DFT results

Q: What does HSE06+D3 give for BiTi6S13Cl [P3]?
A: The V/N is 19.2 Å^3/atom.